{"formula": "amorphous In-Zn-O with In:Zn = 1:2", "case": "Zn atom (bonded to 4 O; 3.12 Å from the defect) at interstitial H (charge -1; as H on metal; nearest metals Zn at 1.6 Å, In at 1.8 Å, Zn at 2.4 Å, Zn at 2.9 Å and Zn at 3.1 Å)", "xc": "r2SCAN meta-GGA", "remark": "not checked against measurements; a learned potential made the glass; usually not the lowest form at this charge; without the cell's charged background, about 0.2 eV higher per unit of positive charge; with the core hole its sign may differ", "Zn 1s binding energy shift without final-state effects, relative to the Zn average in the defect-free film [eV]": 0.19, "Zn 1s binding energy shift in the initial-state approximation, relative to the same atom without the defect [eV]": -0.09}
{"formula": "non-crystalline In–Ga–Zn oxide with [In]:[Ga]:[Zn] = 2:1:3", "case": "metal atom (of those within 4 Å) whose 1s level changes most at interstitial H (charge +1)", "xc": "r2SCAN meta-GGA", "remark": "such values missed their lab check; a learned potential made the glass; most sites include a lasting rearrangement of the glass", "average absolute value of e²qQ/h (C_Q) for ⁶⁷Zn at 13 such sites occupied by zinc [MHz]": 22.3, "⁶⁷Zn NMR quadrupolar coupling magnitude abs(C_Q), lowest of 13 Zn sites [MHz]": 10.9, "upper end of the range of ⁶⁷Zn C_Q magnitudes across 13 sites occupied by zinc [MHz]": 33.3, "standard deviation (1σ) of the magnitude of the ⁶⁷Zn quadrupolar coupling constant C_Q over 13 Zn sites [MHz]": 7.1, "mean absolute value of C_Q(Zn-67) over the 9 sites bonded to 4 O [MHz]": 22.5, "mean absolute value of C_Q(Zn-67) over the 4 sites bonded to 5 O [MHz]": 21.8}
{"formula": "[Ti(H3SiO4)(H2O)5]²⁺ complex in water", "case": "octahedral, doublet, ligand bound by 1 O, protonated at O ×3; ligand, in any protonation state: silicate", "xc": "ωB97M-V/SMD//B3LYP-D4 with no outer waters", "Ti-O(ligand) bond order (Wiberg)": 0.89, "minimum Ti–water Wiberg bond order": 0.30, "largest Ti–O(water) Wiberg bond index": 0.37}
{"formula": "gas–solid reaction WF6(g) + 2 NH3(g) -> W(s) + N2(g) + 6 HF(g)", "xc": "CCSD(T) with measured sublimation enthalpies", "change in enthalpy on reaction, ΔH, at 298 K [eV]": 2.73}
{"formula": "amorphous In-Zn oxide (In:Zn = 5:1)", "case": "In atom (bonded to 6 O at 2.10 to 2.42 Å), defect-free, quenched sample 3", "xc": "LAK on r²SCAN geometries", "remark": "such values missed their lab check, which had only other elements; a learned potential made the glass; the sign means little, as η is near 1", "¹¹⁵In quadrupolar coupling constant C_Q [MHz]": 106}
{"formula": "hydroxylated hexagonal La2O3(0001), with 10.0 OH per nm²", "case": "Zr atom (in C9H24N3Zr; bonded to 3 N, and to 2 O of the surface) of the adsorbed product of the step O-H* + Zr(NEtMe)4 → O-Zr(NEtMe)3* + HNEtMe, coverage 0.83 per nm²", "xc": "r²SCAN on r²SCAN+rVV10 geometries", "remark": "one of several forms of this termination; the surface is metastable, as it has a lower form; the product may have lower forms; a little less sure, as it converged slowly", "Bader charge of Zr with the core hole (hole charge included) [e]": 2.43, "extra electrons in the adsorbate's Bader volumes with the core hole relative to the ground state (overestimate of charge transfer)": 0.36}
{"formula": "hydroxylated monoclinic HfO2(-111), with 2.3 terminal OH, 2.3 bridging OH and 2.3 H2O per nm²", "case": "Si atom (bonded to 3 C and Cl) of intact adsorbed SiMe3Cl, coverage 0.76 per nm²", "xc": "r²SCAN+rVV10", "min. Si-C bond distance [angstrom]": 1.85, "Si-C bond length (max) [angstrom]": 1.86, "bond length d(Si-Cl) [angstrom]": 2.12, "height relative to the topmost heavy atom of the surface before adsorption [angstrom]": 2.5}
{"formula": "bare Ir(111) surface", "case": "band of the C-H stretch of CH bonded to two C and Ru (the higher in wavenumber of 2 such; 6 modes per cell) at the reacting site after the step Ru(EtCp)2 → C14H17Ru* + H* (Ru(EtCp)2 dissociates at a C-H bond of an ethyl's CH3), simulation cell of 1.0 nm²", "xc": "DFT (PBEsol)", "remark": "such values missed their lab check in r2SCAN+rVV10; the product may have lower forms", "mean harmonic wavenumber weighted by IR intensity [cm^-1]": 3149}
{"formula": "alpha-quartz SiO2", "sg": "P3_221, no. 154", "case": "aluminum replacing silicon paired with zirconium replacing silicon, total magnetization (μB): 2 for q = +1, 1 for q = 0, metastable minimum for q = +1", "xc": "DD-r²SCAN", "remark": "the same atoms are lower as another defect", "ΔQ in the one-dimensional configuration coordinate diagram (+1/0) [amu^½ Å]": 3.71, "ΔR_max between charge states +1 and 0 [angstrom]": 0.40}
{"formula": "bixbyite In2O3", "sg": "Ia-3, no. 206", "case": "aluminum replacing indium paired with magnesium replacing indium, charge 0, spin 1/2, on the In site with 6 O at a mean 2.18 Å and the In site with 6 O at a mean 2.19 Å, about C1 symmetry, nucleus: In with 6 O at 2.13 to 2.35 Å, 2.35 Å from the atom with the most spin", "xc": "PBEsol on HSE06 geometries", "remark": "a lower, rearranged state exists; the isotropic part lacks core polarization", "isotropic part of the ¹¹⁵In hyperfine interaction [MHz]": -47.3, "anisotropic ¹¹⁵In hyperfine interaction constant b (A∥ = a + 2b) [MHz]": -1.95}
{"formula": "Ti5Si3", "sg": "P6_3/mcm, no. 193", "case": "Br trapped at a vacancy of Si, Br with 9 Ti and 2 Si neighbors, incl. vacancy formation, μ_Br from HBr with H2 released, μ_Si from pure Si", "xc": "r²SCAN+rVV10 on rescaled r²SCAN geometries", "remark": "not checked against measurements", "dissolution energy neglecting zero-point vibrations [eV]": 2.20, "energy of dissolution (r2SCAN ZPVE included) [eV]": 2.21}
{"formula": "alpha-Al2O3", "sg": "R-3c, no. 167", "case": "nickel replacing aluminum, N↑ − N↓ equivalent to 0 μB at q = +1 and 1 μB at q = 0", "xc": "HSE06 hybrid DFT", "remark": "such energies were too low in their lab check", "Eem^vert (e⁻ capture, initial q = +1) [eV]": 5.41, "vertical absorption energy for exciting an electron from the defect at charge 0 to the conduction band [eV]": 7.76, "vertical emission energy for recombination of a valence band hole with the defect in charge state 0 [eV]": 0.35, "vertical hole photoionization energy of the defect in charge state +1 [eV]": 2.70}
{"formula": "a free-standing (101) film of 8 cation layers cut from monoclinic (P21/c) Hf0.5Zr0.5O2", "case": "Hf and Zr in alternate planes, with 3 H2O taken up on each face per 41 Å² cell", "xc": "PBEsol on r²SCAN+rVV10 geometries", "remark": "not checked against measurements", "formation energy relative to monoclinic P21/c bulk and gas-phase H2O at 0 K [meV per cation]": -11.2}
{"formula": "hydroxylated rutile SnO2(110), with 4.7 terminal OH and 4.7 bridging OH per nm²", "case": "ordered monolayer of the silanetriol C4H12O3Si (O-H* + R-Si(OH)3 → O-Si(OH)2R* + H2O, R = butyl), packing density 4.66 molecules/nm², 2 per supercell", "xc": "rev-vdW-DF2", "remark": "this kind of calculation missed its lab check; sensitive to the slab's thickness; such changes were mostly too negative; the silanes aren't cross-linked; includes a rearrangement of the surface", "work function shift relative to the uncoated surface, from the vacuum potential step in the absence of band bending [eV]": 0.09}
{"formula": "amorphous In-Ga-Zn oxide (In:Ga:Zn = 1:3:2)", "case": "O atom (neighbours Ga at 1.87 Å (which has 4 O), In at 2.14 Å (4 O), In at 2.15 Å (5 O); 3.89 Å from the defect) at interstitial H (charge -1; as H on metal; nearest metals In at 1.8 Å, In at 2.3 Å, Ga at 2.4 Å, Ga at 2.7 Å and Ga at 3.1 Å)", "xc": "HSE06 ΔSCF on r²SCAN geometries", "remark": "not checked against measurements; a learned potential made the glass; usually not the lowest form at this charge; includes a lasting rearrangement of the glass; without the cell's charged background, about 0.2 eV higher per unit of positive charge", "O 1s core-level binding energy shift relative to the O average in the defect-free film [eV]": -0.06}
{"formula": "amorphous In-Zn-O with In:Zn = 1:3", "case": "O atom (of a hydroxyl; neighbours Zn at 1.97 Å (which has 5 O), Zn at 2.00 Å (4 O), Zn at 2.02 Å (4 O); H at 1.000 Å; 1.0 Å from the defect) at interstitial H (charge -1; as a hydroxyl; nearest metals Zn at 2.2 Å, Zn at 2.4 Å, Zn at 2.5 Å, Zn at 2.5 Å and Zn at 2.6 Å)", "xc": "r²SCAN ΔSCF", "remark": "a learned potential made the glass; it may ionize in a larger cell; metals trap two of the electrons, and in HSE06 such forms are almost never as stable as charge +1; without the cell's charged background, about 0.2 eV higher per unit of positive charge", "O 1s core-level binding energy shift relative to the O average in the defect-free film [eV]": 1.07}